Calculated properties

crystal	case	method	remark	Gibbs energy of activation at 25 °C taken as the largest increase from the reactants or any preceding minimum [kJ/mol]
OH⁻-induced rupture of the Si–H bond of SiH$_{3}$-H in aqueous media	with 3 extra explicit water molecules and 1 M etchant, via an associative route other than the lowest route identified	ωB97M-V/SMD//B3LYP-D4	this method missed its lab check	77.8